Relaxed structures from a DFT study of these cases:
- an O vacancy with added H near the interface of Si4O5N2 on Si(001)
- an O vacancy near the interface of Si4O5N2 on Si(001)

They can include metastable forms and reference structures, such as a clean host or a free molecule. Learned potentials proposed many of the starting structures, and made any amorphous part.

A periodic cell (H7N22O53Si154, charge +1), relaxed in r2SCAN:
236
Lattice="11.5491 0 0 0 11.5491 0 -0.5436 -0.5228 28.8671" pbc="T T T"
O 10.912 7.308 0.133
O 0.391 11.345 0.286
O 3.29 11.308 0.306
Si 9.296 3.824 0.518
Si 10.296 11.405 0.496
O 5.125 6.021 0.565
Si 4.554 7.535 0.626
Si 4.933 11.247 0.607
Si 2.187 3.557 0.667
Si 5.175 3.275 0.811
Si 9.474 7.447 0.992
Si 2.261 7.582 1.012
Si 1.837 11.344 1.112
Si 9.561 1.784 1.793
O 5.573 8.077 1.778
Si 5.465 5.235 2.009
Si 1.796 5.523 2.028
Si 9.553 9.573 1.96
Si 5.479 1.451 2.12
Si 1.837 1.817 2.232
Si 9.396 5.499 2.189
Si 5.538 9.657 2.26
Si 1.812 9.418 2.373
Si 7.582 1.715 3.247
Si 11.35 1.852 3.404
Si 11.402 5.549 3.421
Si 7.399 5.593 3.381
Si 7.613 9.644 3.38
Si 3.658 5.557 3.499
Si 11.337 9.448 3.514
Si 3.699 1.714 3.626
Si 3.694 9.555 3.721
Si 7.498 3.646 4.717
Si 7.502 7.595 4.686
Si 7.583 -0.071 4.807
Si 11.355 7.489 4.809
Si 11.362 11.443 4.78
Si 3.703 3.681 4.907
Si 11.378 3.695 4.854
Si 3.703 7.508 4.867
Si 3.647 11.434 5.042
Si 9.405 7.526 6.131
Si 9.476 -0.11 6.188
Si 1.749 3.679 6.23
Si 5.649 3.67 6.207
Si 9.412 3.697 6.155
Si 1.739 7.528 6.181
Si 5.648 7.549 6.175
Si 1.672 11.429 6.247
Si 5.662 11.422 6.216
Si 5.653 5.622 7.549
Si 9.419 5.625 7.538
Si 1.713 9.47 7.531
Si 5.625 9.476 7.545
Si 9.445 9.474 7.505
Si 1.73 1.777 7.607
Si 5.632 1.765 7.588
Si 9.455 1.791 7.567
Si 1.75 5.624 7.575
Si 3.686 1.754 8.919
Si 7.54 1.76 8.944
Si 3.704 5.632 8.915
Si 11.358 5.63 8.922
Si 3.656 9.493 8.866
Si 7.541 9.489 8.909
Si 11.36 9.483 8.899
Si 11.369 1.779 8.953
Si 7.536 5.628 8.952
Si -0.169 -0.161 10.307
Si 3.668 -0.168 10.281
Si 7.529 -0.16 10.321
Si -0.169 3.695 10.293
Si 3.693 3.677 10.264
Si 7.526 3.681 10.283
Si -0.169 7.586 10.271
Si 3.668 7.597 10.255
Si 7.535 7.584 10.283
Si 9.446 3.648 11.623
Si 1.777 3.663 11.637
Si 5.603 3.687 11.642
Si 9.469 7.609 11.629
Si 5.589 7.662 11.617
Si 1.771 -0.168 11.683
Si 5.571 -0.158 11.667
Si 9.463 -0.153 11.682
Si 1.754 7.564 11.654
Si 9.487 5.62 12.847
Si 5.549 5.7 12.862
Si 5.571 1.756 13.032
Si 1.764 5.593 12.966
Si 1.755 1.757 13.058
Si 9.449 1.76 13.059
Si 1.811 9.469 13.081
Si 5.622 9.529 13.121
Si 9.457 9.498 13.077
Si 7.529 5.777 14.059
Si -0.206 5.459 14.252
Si 3.7 5.683 14.319
Si -0.174 1.719 14.441
Si 7.492 1.727 14.398
Si 3.675 1.82 14.45
Si -0.143 9.425 14.403
Si 3.715 9.463 14.537
Si 7.569 9.622 14.521
Si 7.337 3.86 15.307
Si -0.112 7.379 15.546
Si 7.547 7.553 15.608
Si -0.186 -0.228 15.818
Si 3.747 -0.096 15.836
Si -0.266 3.626 15.826
Si 3.622 3.817 15.759
Si 3.744 7.482 15.89
Si 7.64 -0.02 16.072
Si 9.076 3.869 16.769
Si 5.633 4.452 16.819
Si 9.506 7.102 16.8
Si 1.743 0.164 17.039
Si 1.692 4.392 17.034
Si 5.793 6.809 16.961
Si 1.695 6.901 16.952
H 1.72 1.651 17.197
Si 5.602 -0.054 17.319
N 9.308 5.44 17.428
Si 9.702 -0.054 17.507
O 8.338 2.762 17.826
O 5.384 10.098 18.225
O 1.386 7.839 18.285
N 5.669 1.333 18.445
O 6.051 3.947 18.368
O 1.922 3.672 18.529
O 6.292 7.004 18.52
N 9.812 7.641 18.45
O 9.526 10.245 18.527
O 10.312 1.085 18.604
Si 6.919 2.6 18.628
Si 9.719 6.008 18.963
Si 1.885 -0.194 19.35
O 11.152 5.433 19.478
Si 9.436 8.934 19.477
N 3.579 -0.133 19.633
O 3.443 8.645 19.597
Si 4.469 9.908 19.572
Si 1.837 8.34 19.746
Si 4.555 1.301 19.788
Si 7.151 7.072 19.895
Si 1.995 3.149 20.03
N 7.836 8.668 20.044
Si 10.79 1.279 20.132
N 1.056 1.491 20.133
O 7.397 2.312 20.142
N 8.487 5.919 20.122
N 1.231 9.954 20.183
N 3.506 2.54 20.556
O 1.369 7.089 20.74
O 7.583 -0.294 20.837
Si 0.432 5.711 20.849
O 10.407 9.038 20.831
O 5.446 9.7 20.835
H 6.155 6.845 20.941
O 10.094 2.477 20.951
O 1.369 4.327 21.001
O 10.718 -0.004 21.096
H 1.253 1.287 21.126
Si 7.051 9.742 21.1
Si 7.038 1.178 21.265
N 5.353 1.136 21.354
Si -0.034 10.142 21.401
Si 8.989 5.647 21.733
N 10.726 5.834 22.034
H 2.837 0.603 22.058
Si 3.891 1.639 22.078
O 8.559 4.168 22.227
Si 9.187 2.694 22.318
O 7.947 1.659 22.509
O 8.102 6.716 22.554
O 7.337 9.285 22.636
O 5.642 7.43 23.349
Si 7.228 7.822 23.333
O 3.93 2.048 23.644
O 10.125 2.513 23.6
H 1.205 4.701 23.733
Si 10.925 6.143 23.722
O 10.737 7.737 24.016
Si 0.974 10.851 23.99
O 2.468 -0.063 24.298
H 7.052 4.37 24.338
N 0.838 5.46 24.292
O 3.221 8.077 24.277
O -0.024 0.507 24.406
O 9.617 5.518 24.463
Si 4.698 7.507 24.666
Si 3.543 1.02 24.904
Si 10.492 1.649 24.917
N 7.816 7.743 24.934
N 0.851 9.453 24.973
N 7.085 4.945 25.168
Si 8.356 6.077 25.327
Si 10.872 8.743 25.29
O 4.877 0.247 25.392
O 4.583 6.025 25.352
O 9.775 9.915 25.41
Si 2.177 8.494 25.468
O 9.23 0.914 25.61
N 5.348 8.621 25.803
Si 1.333 5.544 25.949
O -0.433 2.709 25.953
Si 7.028 8.829 26.041
N 7.254 10.553 26.01
O 2.996 1.937 26.116
Si 5.706 5.142 26.163
O 1.795 7.079 26.168
Si 8.885 11.007 26.24
O 2.455 4.459 26.373
Si 5.904 -0.086 26.632
O 2.914 9.401 26.574
O 10.882 7.896 26.66
N 5.069 3.667 26.777
N 8.849 6.159 26.945
Si 3.377 3.276 27.003
N -0.019 5.238 26.978
Si 4.397 9.111 27.138
O 6.462 1.299 27.265
Si -0.396 3.586 27.316
O 6.271 6.038 27.407
Si 10.446 6.506 27.402
O 7.419 8.383 27.558
O 9.213 10.984 27.828
Si 6.051 2.746 27.914
N 5.06 10.538 27.851
Si 7.604 6.796 27.953
O 0.687 2.84 28.235
O 9.823 3.529 28.194
O 4.294 7.892 28.177
O 7.392 3.446 28.482
H 1.204 7.29 28.518
N 3.167 2.976 28.715

A periodic cell (H7N22O53Si154, charge +1), relaxed in r2SCAN:
236
Lattice="11.5491 0 0 0 11.5491 0 -0.5436 -0.5228 28.8671" pbc="T T T"
O 10.912 7.322 0.132
O 0.393 11.349 0.286
O 3.291 11.31 0.307
Si 9.296 3.834 0.532
Si 10.299 11.413 0.494
O 5.128 6.026 0.568
Si 4.554 7.54 0.628
Si 4.933 11.252 0.615
Si 2.191 3.564 0.671
Si 5.181 3.283 0.819
Si 9.475 7.455 0.996
Si 2.262 7.585 1.017
Si 1.839 11.348 1.116
Si 9.562 1.789 1.797
O 5.577 8.084 1.775
Si 5.467 5.243 2.015
Si 1.796 5.527 2.034
Si 9.552 9.581 1.961
Si 5.48 1.457 2.124
Si 1.838 1.821 2.234
Si 9.395 5.509 2.198
Si 5.538 9.661 2.266
Si 1.812 9.422 2.377
Si 7.582 1.717 3.252
Si 11.35 1.854 3.407
Si 7.398 5.599 3.389
Si 11.403 5.553 3.427
Si 7.613 9.649 3.385
Si 3.658 5.56 3.504
Si 11.336 9.452 3.517
Si 3.698 1.717 3.63
Si 3.694 9.556 3.726
Si 7.498 3.649 4.722
Si 7.502 7.6 4.694
Si 7.584 -0.068 4.813
Si 11.354 7.493 4.813
Si 11.362 11.445 4.784
Si 3.703 3.683 4.912
Si 11.377 3.697 4.858
Si 3.703 7.51 4.873
Si 3.648 11.436 5.046
Si 9.405 7.527 6.137
Si 9.476 -0.109 6.193
Si 1.749 3.679 6.233
Si 5.649 3.67 6.212
Si 9.412 3.697 6.16
Si 1.737 7.529 6.186
Si 5.647 7.55 6.182
Si 5.662 11.423 6.221
Si 1.672 11.43 6.25
Si 9.418 5.625 7.543
Si 1.712 9.471 7.535
Si 9.444 9.475 7.512
Si 1.73 1.777 7.611
Si 5.631 1.765 7.594
Si 9.454 1.791 7.572
Si 1.748 5.624 7.578
Si 5.652 5.622 7.554
Si 5.624 9.477 7.552
Si 3.685 1.753 8.923
Si 3.701 5.63 8.919
Si 11.357 5.628 8.927
Si 3.654 9.493 8.871
Si 7.541 9.487 8.917
Si 11.36 9.482 8.905
Si 7.54 1.758 8.95
Si 11.369 1.778 8.957
Si 7.535 5.626 8.956
Si -0.17 -0.163 10.313
Si 3.666 -0.17 10.286
Si 7.528 -0.161 10.328
Si -0.17 3.693 10.298
Si 3.691 3.675 10.269
Si 7.525 3.679 10.289
Si -0.169 7.583 10.275
Si 3.665 7.595 10.258
Si 7.535 7.579 10.289
Si 9.445 3.644 11.629
Si 1.775 3.658 11.642
Si 5.601 3.683 11.646
Si 9.47 7.603 11.635
Si 5.585 7.657 11.619
Si 1.769 -0.171 11.69
Si 5.568 -0.161 11.671
Si 9.464 -0.156 11.689
Si 1.752 7.559 11.66
Si 9.491 5.614 12.856
Si 5.542 5.696 12.866
Si 5.564 1.753 13.036
Si 1.764 5.587 12.97
Si 1.752 1.754 13.067
Si 9.451 1.757 13.067
Si 1.808 9.464 13.086
Si 5.617 9.522 13.12
Si 9.459 9.492 13.082
Si 7.526 5.776 14.056
Si -0.2 5.445 14.264
Si 3.696 5.669 14.328
Si 7.489 1.723 14.396
Si -0.145 9.42 14.413
Si -0.175 1.712 14.455
Si 3.67 1.813 14.459
Si 3.714 9.456 14.539
Si 7.564 9.616 14.518
Si 7.333 3.858 15.3
Si -0.101 7.368 15.551
Si 7.544 7.55 15.608
Si -0.179 -0.235 15.83
Si 3.728 -0.107 15.837
Si -0.251 3.618 15.847
Si 3.616 3.807 15.777
Si 3.739 7.473 15.89
Si 7.625 -0.029 16.067
Si 9.079 3.867 16.751
Si 5.633 4.444 16.821
Si 9.51 7.094 16.788
Si 5.787 6.8 16.955
Si 1.699 6.888 16.97
Si 1.743 0.138 17.071
H 1.729 1.635 17.148
Si 1.705 4.365 17.098
Si 5.584 -0.057 17.312
N 9.299 5.437 17.421
Si 9.682 -0.057 17.494
O 8.33 2.76 17.796
O 5.36 10.096 18.221
O 1.397 7.867 18.278
N 5.67 1.328 18.442
O 6.057 3.943 18.372
N 9.824 7.632 18.445
O 6.279 6.996 18.519
O 9.519 10.249 18.54
O 10.231 1.099 18.599
Si 6.922 2.59 18.609
O 1.952 3.66 18.583
Si 9.716 5.998 18.955
Si 1.846 -0.09 19.413
O 11.141 5.412 19.473
Si 9.424 8.918 19.455
N 3.565 -0.114 19.636
O 3.432 8.664 19.649
Si 4.445 9.936 19.572
Si 1.825 8.353 19.748
Si 4.554 1.306 19.792
Si 7.139 7.063 19.888
Si 10.88 1.386 20.047
N 7.827 8.663 20.03
N 1.037 1.447 20.051
O 7.442 2.287 20.112
Si 1.935 3.025 20.072
N 8.484 5.924 20.117
N 1.198 9.978 20.185
N 3.495 2.498 20.59
O 1.35 7.081 20.724
Si 0.438 5.674 20.839
O 10.359 9.067 20.85
O 5.462 9.761 20.821
O 7.694 -0.306 20.882
O 10.14 2.507 20.94
H 6.15 6.848 20.944
H 9.567 -0.221 21.043
O 10.537 -0.006 21.023
O 1.328 4.273 21.011
Si 7.056 9.736 21.092
N 5.395 1.13 21.343
Si 7.067 1.186 21.253
Si -0.012 10.093 21.422
Si 8.994 5.659 21.726
N 10.727 5.839 22.027
H 2.947 0.466 22.085
Si 3.902 1.579 22.081
O 8.562 4.178 22.216
Si 9.225 2.723 22.3
O 8.008 1.656 22.481
O 8.103 6.721 22.553
O 7.34 9.283 22.628
Si 7.228 7.822 23.334
O 5.642 7.438 23.351
O 3.943 2.038 23.639
O 10.143 2.536 23.597
H 1.244 4.742 23.713
Si 10.93 6.149 23.714
O 10.743 7.748 24.003
Si 0.98 10.888 24.053
O 2.465 -0.046 24.339
H 7.048 4.386 24.333
N 0.839 5.466 24.293
O 3.221 8.084 24.279
O -0.039 0.524 24.423
O 9.622 5.532 24.464
Si 4.699 7.513 24.669
Si 3.558 1.042 24.912
Si 10.478 1.677 24.923
N 7.819 7.752 24.934
N 0.85 9.462 24.974
N 7.088 4.954 25.167
Si 8.36 6.084 25.329
Si 10.864 8.749 25.282
O 4.882 0.255 25.403
O 4.586 6.031 25.353
O 9.777 9.931 25.397
Si 2.18 8.5 25.471
O 9.214 0.928 25.598
N 5.348 8.628 25.805
Si 1.334 5.553 25.949
O -0.452 2.725 25.967
Si 7.028 8.836 26.044
N 7.255 10.559 26.013
O 3.004 1.957 26.12
Si 5.71 5.15 26.166
O 1.792 7.09 26.169
Si 8.885 11.018 26.236
O 2.461 4.476 26.381
Si 5.907 -0.079 26.643
O 2.915 9.411 26.574
O 10.875 7.906 26.652
N 5.075 3.676 26.783
N 8.85 6.165 26.946
Si 3.383 3.293 27.012
N -0.018 5.251 26.979
Si 4.397 9.117 27.142
O 6.466 1.305 27.275
Si -0.394 3.603 27.33
O 6.273 6.048 27.407
Si 10.446 6.517 27.402
O 7.423 8.389 27.559
O 9.225 10.997 27.82
Si 6.057 2.754 27.921
N 5.063 10.541 27.857
Si 7.606 6.803 27.957
O 0.699 2.85 28.23
O 9.837 3.553 28.223
O 4.288 7.895 28.175
O 7.402 3.452 28.479
H 1.206 7.293 28.522
N 3.173 2.986 28.722

A periodic cell (H7N22O53Si154, charge +1), relaxed in r2SCAN:
236
Lattice="11.5491 0 0 0 11.5491 0 -0.5436 -0.5228 28.8671" pbc="T T T"
O 10.915 7.358 0.158
O 3.314 11.346 0.309
O 0.429 11.363 0.271
Si 10.33 11.45 0.491
Si 2.227 3.586 0.638
Si 9.311 3.901 0.612
O 5.175 6.061 0.588
Si 4.593 7.569 0.647
Si 4.96 11.303 0.623
Si 5.227 3.329 0.823
Si 9.471 7.488 1.014
Si 2.291 7.612 1.009
Si 1.865 11.375 1.128
Si 9.574 1.818 1.805
O 5.573 8.11 1.829
Si 5.484 5.273 2.04
Si 1.802 5.546 2.012
Si 9.561 9.616 1.961
Si 5.497 1.498 2.13
Si 1.849 1.857 2.221
Si 9.375 5.564 2.259
Si 5.547 9.699 2.283
Si 1.828 9.441 2.377
Si 7.594 1.735 3.262
Si 11.364 1.874 3.406
Si 7.386 5.633 3.437
Si 11.415 5.576 3.429
Si 7.624 9.675 3.392
Si 3.653 5.577 3.502
Si 11.347 9.467 3.511
Si 3.703 1.742 3.626
Si 3.699 9.579 3.735
Si 7.499 3.662 4.736
Si 7.496 7.631 4.716
Si 7.586 -0.05 4.821
Si 11.36 7.509 4.814
Si 11.367 11.458 4.776
Si 3.699 3.7 4.913
Si 11.38 3.714 4.857
Si 3.7 7.524 4.874
Si 3.643 -0.089 5.044
Si 9.409 7.533 6.138
Si 9.481 -0.106 6.189
Si 1.745 3.683 6.236
Si 5.643 3.672 6.216
Si 9.416 3.701 6.163
Si 1.736 7.533 6.189
Si 5.637 7.558 6.191
Si 1.667 11.433 6.246
Si 5.656 11.426 6.217
Si 9.416 5.626 7.543
Si 1.703 9.473 7.532
Si 9.441 9.476 7.508
Si 1.716 1.773 7.606
Si 5.619 1.76 7.59
Si 9.451 1.787 7.567
Si 1.74 5.623 7.582
Si 5.646 5.623 7.556
Si 5.609 9.481 7.551
Si 3.669 1.728 8.912
Si 7.53 1.741 8.937
Si 3.694 5.616 8.921
Si 11.348 5.616 8.933
Si 3.639 9.482 8.867
Si 7.532 9.477 8.905
Si 11.351 9.471 8.902
Si 11.358 1.761 8.955
Si 7.531 5.617 8.954
Si -0.186 -0.182 10.311
Si 7.513 -0.179 10.316
Si 3.674 3.644 10.252
Si -0.186 3.669 10.295
Si 7.514 3.657 10.271
Si -0.184 7.574 10.276
Si 3.647 7.584 10.253
Si 7.521 7.572 10.281
Si 3.645 11.358 10.282
Si 1.763 3.62 11.627
Si 5.587 3.635 11.617
Si 9.423 3.602 11.619
Si 5.568 7.638 11.607
Si 9.45 7.589 11.634
Si 1.749 -0.204 11.686
Si 5.552 -0.194 11.656
Si 9.441 -0.187 11.681
Si 1.736 7.537 11.659
Si 5.494 5.649 12.808
Si 9.457 5.581 12.822
Si 1.74 5.548 12.945
Si 5.561 1.709 13.022
Si 1.745 1.716 13.056
Si 9.43 1.711 13.068
Si 1.786 9.437 13.095
Si 5.595 9.498 13.118
Si 9.43 9.475 13.092
Si 7.468 5.696 13.987
Si -0.235 5.387 14.217
Si 3.671 5.622 14.293
Si 7.473 1.636 14.41
Si -0.185 1.668 14.436
Si 3.671 1.775 14.435
Si -0.174 9.385 14.423
Si 3.697 9.438 14.542
Si 7.532 9.57 14.536
Si 7.28 3.792 15.247
Si -0.178 7.301 15.508
Si 7.432 7.456 15.531
Si 3.577 3.762 15.744
Si -0.135 -0.262 15.843
Si 3.765 -0.119 15.839
Si -0.295 3.571 15.814
Si 3.687 7.43 15.844
Si 7.58 -0.108 16.154
Si 9.013 3.745 16.705
Si 9.379 6.93 16.651
Si 5.597 4.369 16.786
Si 5.702 6.715 16.923
Si 1.641 6.836 16.894
H 1.747 1.732 16.982
Si 1.659 4.348 17.048
Si 1.8 0.238 17.051
Si 5.526 -0.05 17.449
N 9.205 5.312 17.393
Si 9.735 -0.003 17.498
O 8.238 2.603 17.681
O 1.366 7.822 18.196
O 6.062 3.898 18.321
N 9.585 7.573 18.263
O 5.217 10.109 18.329
O 6.169 6.879 18.499
O 10.28 1.145 18.57
N 5.594 1.289 18.58
Si 6.873 2.518 18.613
O 1.893 3.748 18.553
O 9.821 10.239 18.722
Si 9.595 5.96 18.899
Si 9.153 8.761 19.314
Si 1.857 0.041 19.395
O 11.051 5.498 19.439
Si 1.736 8.378 19.654
O 3.323 8.703 19.709
Si 4.34 9.97 19.709
N 3.492 -0.09 19.892
Si 6.994 7.006 19.878
N 7.591 8.673 19.906
N 1.033 10.017 19.867
N 1.071 1.548 19.997
Si 4.486 1.349 20.059
Si 10.914 1.42 20.07
O 7.553 2.317 20.062
Si 1.98 3.119 20.057
N 8.424 5.958 20.13
Si 10.948 10.196 20.17
N 3.527 2.675 20.563
O 10.188 8.856 20.618
O 1.27 7.152 20.662
O 7.523 -0.288 20.755
Si 0.394 5.738 20.785
O 10.6 0.021 20.896
O 10.223 2.587 20.931
O 5.348 9.727 20.948
O 1.301 4.371 20.962
H 6.049 6.798 20.97
Si 6.959 9.781 21.064
Si 7.112 1.24 21.219
N 5.47 1.386 21.456
Si 8.994 5.681 21.734
N 10.727 5.929 22.018
Si 4.612 2.866 22.209
Si 9.306 2.72 22.288
O 8.65 4.191 22.259
O 8.126 1.626 22.427
O 8.088 6.728 22.567
O 7.406 9.304 22.555
H 0.864 10.698 22.892
Si 7.262 7.884 23.317
O 5.668 7.532 23.362
O 3.825 2.027 23.502
O 10.255 2.496 23.572
H 1.332 4.802 23.696
Si 11.015 6.233 23.685
O 11.012 7.866 24.022
H 7 4.575 24.235
Si 1.147 -0.419 24.261
N 0.882 5.485 24.293
O 3.232 8.152 24.316
O 2.662 -0.052 24.545
O 9.701 5.706 24.475
Si 4.736 7.574 24.675
O 0.145 0.695 24.814
Si 3.711 1.178 24.846
N 7.88 7.844 24.918
Si 10.492 1.778 24.99
N 7.123 5.042 25.127
Si 8.395 6.165 25.318
Si 10.846 8.796 25.327
N 0.888 9.646 25.322
O 5.052 0.434 25.384
O 4.612 6.098 25.362
O 9.814 10.011 25.374
O 9.213 0.986 25.577
Si 2.269 8.493 25.565
N 5.387 8.687 25.813
O 10.905 2.914 26.03
Si 1.354 5.563 25.953
Si 7.071 8.899 26.042
N 7.295 10.611 26.032
O 3.112 2.031 26.102
Si 5.754 5.206 26.148
Si 8.908 -0.46 26.232
O 1.787 7.113 26.194
H 0.931 10.092 26.251
O 2.506 4.533 26.405
Si 5.969 0.01 26.655
O 10.852 7.975 26.696
O 2.969 9.394 26.68
N 5.142 3.737 26.793
N 8.87 6.206 26.945
Si 3.448 3.343 27.007
N 0.021 5.325 27.015
Si 4.492 9.158 27.189
O 6.553 1.354 27.349
Si -0.385 3.699 27.406
O 6.301 6.098 27.401
Si 10.456 6.558 27.431
O 7.461 8.434 27.554
O 9.292 -0.501 27.804
Si 6.126 2.824 27.935
N 5.107 10.613 27.863
Si 7.628 6.845 27.958
O 0.763 2.871 28.168
O 4.405 7.935 28.218
O 9.962 3.723 28.447
O 7.49 3.52 28.457
H 1.224 7.336 28.521
N 3.224 3.027 28.719

A periodic cell (H7N22O53Si154, charge +3), relaxed in HSE06:
236
Lattice="11.5491 0 0 0 11.5491 0 -0.5436 -0.5228 28.8671" pbc="T T T"
O 10.925 7.386 0.181
O 3.31 11.341 0.316
O 0.426 11.368 0.288
Si 10.333 11.453 0.53
Si 9.315 3.898 0.632
O 5.174 6.07 0.601
Si 2.214 3.603 0.674
Si 4.588 7.575 0.668
Si 4.947 11.306 0.654
Si 5.216 3.345 0.863
Si 9.484 7.504 1.042
Si 2.291 7.609 1.048
Si 1.863 11.375 1.142
Si 9.579 1.821 1.831
O 5.601 8.125 1.81
Si 1.802 5.548 2.05
Si 9.566 9.626 1.996
Si 5.494 1.503 2.148
Si 5.485 5.294 2.06
Si 1.851 1.855 2.236
Si 9.383 5.568 2.27
Si 5.551 9.699 2.302
Si 1.827 9.445 2.397
Si 7.597 1.731 3.275
Si 11.37 1.87 3.425
Si 7.394 5.631 3.45
Si 7.625 9.674 3.412
Si 3.657 5.576 3.523
Si 11.414 5.572 3.452
Si 11.352 9.463 3.537
Si 3.703 1.738 3.643
Si 3.702 9.57 3.747
Si 7.502 3.656 4.742
Si 7.501 7.627 4.726
Si 7.589 -0.052 4.834
Si 11.363 7.503 4.83
Si 11.372 11.454 4.791
Si 3.707 3.695 4.926
Si 11.384 3.708 4.872
Si 3.703 7.519 4.888
Si 3.649 11.451 5.054
Si 9.411 7.522 6.145
Si 1.752 3.673 6.242
Si 5.65 3.66 6.223
Si 9.417 3.689 6.168
Si 1.741 7.521 6.198
Si 5.643 7.548 6.197
Si 5.662 11.416 6.224
Si 9.486 11.434 6.196
Si 1.674 11.421 6.252
Si 9.42 5.613 7.542
Si 1.709 9.46 7.534
Si 9.446 9.464 7.508
Si 5.626 1.748 7.593
Si 1.723 1.761 7.606
Si 9.456 1.776 7.569
Si 1.747 5.61 7.585
Si 5.651 5.611 7.556
Si 5.617 9.469 7.554
Si 3.676 1.711 8.908
Si 7.537 1.723 8.935
Si 11.364 1.744 8.95
Si 3.701 5.598 8.917
Si 7.536 5.599 8.949
Si 11.352 5.599 8.926
Si 3.646 9.463 8.863
Si 7.54 9.459 8.903
Si 11.355 9.454 8.896
Si 3.682 3.625 10.243
Si 3.654 7.564 10.245
Si 7.522 3.639 10.261
Si -0.18 3.652 10.284
Si -0.179 7.554 10.264
Si 7.53 7.551 10.274
Si -0.181 11.349 10.3
Si 3.651 11.339 10.272
Si 7.522 11.35 10.31
Si 1.769 3.6 11.611
Si 5.596 3.612 11.602
Si 9.431 3.581 11.604
Si 1.739 7.512 11.642
Si 5.577 7.611 11.594
Si 9.459 7.56 11.622
Si 5.559 11.328 11.641
Si 9.451 -0.21 11.67
Si 1.753 11.321 11.67
Si 5.507 5.622 12.792
Si 9.471 5.553 12.813
Si 1.746 5.525 12.926
Si 1.745 1.693 13.031
Si 5.569 1.682 12.998
Si 9.437 1.691 13.047
Si 1.787 9.409 13.07
Si 9.441 9.445 13.071
Si 5.601 9.47 13.098
Si 7.479 5.665 13.97
Si -0.219 5.355 14.207
Si 3.68 5.598 14.265
Si -0.181 1.648 14.413
Si 7.48 1.612 14.382
Si 3.674 1.752 14.397
Si -0.167 9.341 14.401
Si 3.698 9.393 14.508
Si 7.543 9.526 14.506
Si 7.299 3.76 15.235
Si -0.163 7.264 15.5
Si 7.449 7.42 15.514
Si 3.587 3.733 15.703
Si 3.75 -0.154 15.78
Si -0.274 3.538 15.807
Si 3.7 7.394 15.821
Si -0.149 11.256 15.8
Si 7.599 -0.147 16.102
Si 9.393 6.888 16.633
Si 9.036 3.721 16.687
Si 5.595 4.352 16.739
Si 5.715 6.69 16.898
Si 1.664 6.789 16.87
Si 1.785 0.228 16.984
H 1.743 1.723 16.961
Si 1.695 4.308 17.026
Si 5.531 -0.117 17.34
N 9.219 5.278 17.394
Si 9.735 -0.049 17.468
O 8.255 2.596 17.705
O 1.395 7.753 18.193
O 6.012 3.86 18.302
N 9.584 7.533 18.252
O 5.222 10.086 18.289
N 5.599 1.261 18.499
O 6.171 6.841 18.486
O 10.258 1.089 18.572
Si 6.873 2.522 18.562
O 2.005 3.692 18.553
O 9.828 10.195 18.71
Si 9.595 5.929 18.893
Si 1.817 -0.011 19.31
Si 9.155 8.718 19.296
O 11.042 5.463 19.462
Si 1.742 8.331 19.635
O 3.326 8.679 19.706
Si 4.344 9.928 19.652
N 3.476 -0.113 19.811
Si 4.51 1.256 19.843
N 1.035 9.978 19.829
Si 7.001 6.976 19.854
N 7.589 8.648 19.887
N 1.042 1.512 19.981
Si 1.866 3.084 20.03
Si 10.876 1.357 20.066
O 7.434 2.308 20.068
N 8.428 5.939 20.133
Si 10.946 10.144 20.134
N 3.453 2.556 20.634
O 10.192 8.81 20.596
O 1.281 7.118 20.665
O 7.525 -0.318 20.752
Si 0.375 5.733 20.798
O 10.612 -0.043 20.889
O 10.172 2.504 20.945
O 5.345 9.758 20.907
O 1.273 4.326 20.958
H 6.051 6.778 20.95
Si 6.956 9.736 21.045
Si 7.139 1.188 21.196
N 5.434 1.256 21.384
Si 8.993 5.683 21.743
N 10.725 5.928 22.038
Si 4.217 2.131 22.065
O 8.641 4.18 22.248
Si 9.281 2.706 22.307
O 8.047 1.648 22.436
O 7.379 9.286 22.54
O 8.066 6.72 22.559
H 0.846 10.717 22.892
Si 7.249 7.872 23.325
O 5.657 7.523 23.365
O 3.911 2.177 23.601
O 10.206 2.468 23.593
Si 11.007 6.263 23.71
H 1.161 4.691 23.796
O 11.021 7.889 24.045
Si 1.121 -0.395 24.259
H 7.123 4.484 24.342
N 0.875 5.512 24.311
O 3.244 8.157 24.319
O 2.645 0.085 24.415
O 9.677 5.731 24.463
Si 4.744 7.579 24.695
O 0.144 0.724 24.823
N 7.867 7.855 24.92
Si 3.691 1.19 24.976
Si 10.479 1.79 25.032
N 7.142 5.053 25.173
Si 8.402 6.194 25.349
N 0.909 9.686 25.322
O 5.031 0.442 25.409
O 4.637 6.097 25.363
Si 10.859 8.82 25.353
O 9.818 10.024 25.402
O 9.219 0.99 25.627
Si 2.282 8.512 25.563
N 5.386 8.697 25.824
O 10.924 2.944 26.028
Si 1.345 5.593 25.98
N 7.291 10.627 26.04
O 3.083 2.099 26.127
Si 7.067 8.91 26.055
Si 5.77 5.224 26.189
O 1.78 7.144 26.186
Si 8.909 -0.459 26.278
H 0.957 10.116 26.259
O 2.51 4.571 26.413
O 2.986 9.439 26.65
Si 5.974 0.006 26.701
O 10.886 7.999 26.713
N 5.139 3.756 26.816
N 0.02 5.345 27.037
N 8.89 6.256 26.96
Si 3.444 3.411 27.073
Si 4.489 9.163 27.208
O 6.523 1.374 27.348
Si -0.386 3.717 27.427
O 6.322 6.128 27.417
Si 10.473 6.59 27.463
O 7.462 8.457 27.56
O 9.276 11.036 27.841
N 5.103 10.616 27.88
Si 6.113 2.834 27.978
Si 7.647 6.877 27.985
O 0.767 2.903 28.184
O 4.354 7.934 28.214
O 9.94 3.716 28.432
O 7.483 3.509 28.488
H 1.242 7.309 28.548
N 3.216 3.057 28.751
